Simulation summary

[DFT-PBEsol] monoclinic CaZrTi2O7 (calcium zirconium titanium oxide) [C2], P-on-O substitution (P_O) (site 3 of 4), 1 in every 21 substituted: substitution energy E_sub = 6.18 eV
[DFT-r2SCAN] monoclinic Ge4SeTe3 [Cm], As-on-Te substitution (As_Te) (site 2 of 2), 1 in every 9 substituted: substitution energy E_sub = 0.46 eV
[DFT-HSE06] tetragonal Ba-Mg-Au compound BaMg2Au2 [I4/mmm], Ag-on-Au substitution (Ag_Au), 1 in every 10 substituted: substitution energy E_sub = 0.96 eV
[DFT-r2SCAN] monoclinic AgCdInSe3 (silver cadmium indium selenide) [Cm], Na-on-Cd substitution (Na_Cd), 1 in every 6 substituted: substitution energy E_sub = -0.13 eV
[PET-OMat-S (machine-learned potential)] trigonal Hf5Zr3C8 (hafnium zirconium carbide) [P3m1], W-on-Zr substitution (W_Zr) (site 2 of 3), 1 in every 9 substituted: substitution energy E_sub = 1.30 eV
[MACE-MPA-0 (machine-learned potential)] B11 TiAu [P4/nmm], Re-on-Ti substitution (Re_Ti), 1 in every 16 substituted: substitution energy E_sub = 1.44 eV
[PET-OMat-S (machine-learned potential)] Ca2PtZn3Ga4 [P-4m2], Na substituting for Ca, 1 in 8: substitution energy E_sub = 1.37 eV
[PET-OMat-S (machine-learned potential)] tetragonal Ti-Ir-Rh-In compound TiIrRhIn [I-4m2], Mo-on-Ti substitution (Mo_Ti), 1 in every 8 substituted: substitution energy E_sub = 2.28 eV
[DFT-r2SCAN] D022 NbAl3 [I4/mmm], Pt substituting for Nb, 1 in 9: substitution energy E_sub = 0.76 eV
[DFT-PBEsol] trigonal Hf2ZrTiN4 (hafnium zirconium titanium nitride) [P3m1], O-on-N substitution (O_N) (next to 6 Hf), 1 in every 16 substituted: substitution energy E_sub = -1.50 eV
[DFT-HSE06] tetragonal Rh4ZnGe2 (rhodium zinc germanide) [P4/mmm], Li-on-Zn substitution (Li_Zn), 1 in every 4 substituted: substitution energy E_sub = -0.27 eV
[DFT (LDA)] trigonal Sc-Zn-Ga compound Sc3ZnGa2 [P-3m1], Sn-on-Ga substitution (Sn_Ga) (site 2 of 3), 1 in every 12 substituted (remark: doubtful: it includes the strain energy of another functional's geometry): substitution energy E_sub = 0.12 eV
[PET-OMAD-S (machine-learned potential)] trigonal Co2AlSi2 (cobalt aluminum silicide) [P-3m1], vanadium-on-Al substitution, 1 in every 6 substituted: substitution energy E_sub = 0.72 eV
[DFT-HSE06] monoclinic Pd-Au compound Pd5Au6 [C2/m], Cu-on-Pd substitution (Cu_Pd) (next to 6 Au and 6 Pd), 1 in every 15 substituted: substitution energy E_sub = -0.24 eV
[r2SCAN+SOC] MoAl [Fd-3m], Zn substituting for Al, 1 in 16: substitution energy E_sub = 0.86 eV
[PET-OMat-S (machine-learned potential)] trigonal GaAl3B2As6 [P3m1], Ge-on-As substitution (Ge_As) (site 3 of 6), 1 in every 24 substituted: substitution energy E_sub = 1.56 eV
[DFT-r2SCAN] pyrite-type magnesium peroxide, Sb-on-Mg substitution (Sb_Mg), 1 in every 16 substituted (remark: doubtful): substitution energy E_sub = 7.60 eV
[DFT-r2SCAN] beta-tellurium trioxide, Ru-on-Te substitution (Ru_Te), 1 in every 8 substituted (remark: doubtful: two programs disagree under PBEsol): substitution energy E_sub = 1.37 eV
[DFT-HSE06] anti-Ruddlesden–Popper Ca4Bi2O, Se-on-Bi substitution (Se_Bi), 1 in every 10 substituted (remark: doubtful): substitution energy E_sub = -0.49 eV
[r2SCAN+D3(BJ)] 2H-tin disulfide, As-on-S substitution (As_S), 1 in every 18 substituted: substitution energy E_sub = 2.31 eV
[r2SCAN+rVV10] trigonal Ga8P3As2Sb3 [P3m1], Ge-on-Ga substitution (Ge_Ga) (next to 1 P and 3 Sb), 1 in every 24 substituted: substitution energy E_sub = 1.30 eV
[DFT-r2SCAN] orthorhombic Cd2MnHgTe4 (cadmium manganese mercury telluride) [Pmm2], Bi-on-Mn substitution (Bi_Mn), 1 in every 4 substituted: substitution energy E_sub = 2.27 eV
[DFT (LDA)] InAl7As8 [Pmm2], Zn substituting for In, 1 in 4: substitution energy E_sub = 0.56 eV
[r2SCAN+rVV10] orthorhombic V-Ru compound V3Ru5 [Pbam], Mo-on-vanadium substitution (Mo_V) (8-fold site), 1 in every 12 substituted (remark: doubtful: it includes the strain energy of another functional's geometry): substitution energy E_sub = 1.30 eV
[SevenNet-0 (machine-learned potential)] Ti2TaSb [P42/mmc], Hf substituting for Ta, 1 in 8: substitution energy E_sub = -0.15 eV
[PET-OMAD-S (machine-learned potential)] Ta4VMoC4 [P-1], Sc substituting for Ta (site 2 of 2), 1 in 12: substitution energy E_sub = 0.03 eV
[DFT-r2SCAN] Ba2BiNbO6 [C2/c], Pb substituting for Ba (site 2 of 2), 1 in 8 (remark: doubtful: it includes the strain energy of another functional's geometry): substitution energy E_sub = 4.16 eV
[PBEsol+D3] triclinic K2HZnSbS4 [P-1], Sr-on-K substitution (Sr_K) (9-fold site), 1 in every 8 substituted (remark: doubtful: it includes the strain energy of another functional's geometry): substitution energy E_sub = -0.75 eV
[DFT (LDA)] In3O4 [I41/amd], Zn substituting for In (4-fold site), 1 in 12: substitution energy E_sub = -0.69 eV
[DFT-HSE06] LaInAl [P31m], Sn substituting for In, 1 in 9: substitution energy E_sub = -0.20 eV
[PET-OMat-S (machine-learned potential)] triclinic Hf2ZnSi (hafnium zinc silicide) [P-1], Ni-on-Si substitution (Ni_Si), 1 in every 8 substituted: substitution energy E_sub = 1.37 eV
[PET-OMat-S (machine-learned potential)] rhombohedral BiAlO3 [R3c], Se-on-Bi substitution (Se_Bi), 1 in every 8 substituted: substitution energy E_sub = 3.25 eV